## tetragonal (P42/nmc) ZrO2 with Ca on 3.12% of the cation sites, compensating vacancies on 1.56% of the O sites and uncompensated vacancies on 1.56% of the O sites, stress-free, one quasi-random Zr31CaO62 cell
r2SCAN+rVV10 results
remark: not checked against measurements
Hill average of the bulk modulus, K_H: 188 GPa
VRH shear modulus: 72 GPa

## polar Pca2₁ phase of Hf0.5Zr0.5O2 with 6.25 cat.% Y and 6.25 cat.% Ta, fully relaxed Hf14Zr14Y2Ta2O64 supercell, one special quasi-random structure
DFT-PBEsol results
remark: not checked against measurements
Hill average of the bulk modulus, K_H: 210 GPa
VRH shear modulus: 105 GPa